DFT results

Task: estimate the DD-RSH-CAM result for chernovite-(Y) (yttrium arsenate).
Answer: theoretical energy gap 7.90 eV

Q: What does HSE06 give for Hf2 N4 Ta3 (space group No. 164) (at the lattice parameters of Hf2Zr3N4)?
A: The theoretical energy gap is 0.00 eV.